Calculated properties

compound; system; functional; remark; result
In2O3 in the amorphous state; interstitial H (charge +1); r²SCAN; "not checked against measurements; a learned potential made the glass; with the core hole its sign may differ; some sites aren't minima in HSE06; some sites include a lasting rearrangement of the glass"; scatter (1σ) of the initial-state O 1s binding-energy shift (among 29 sites, each averaged over the O other than a hydroxyl's within 4 Å of the defect, relative to the same atoms without it) 0.06 eV
a-InGaZnO (In:Ga:Zn = 10:1:1); O vacancy holding two H (charge +2); r²SCAN; "not checked against measurements; a learned potential made the glass; with the core hole its sign may differ; some sites include a lasting rearrangement of the glass"; scatter (1σ) of the initial-state O 1s binding-energy shift (among 7 sites, each averaged over the O other than a hydroxyl's within 4 Å of the defect, relative to the same atoms without it) 0.06 eV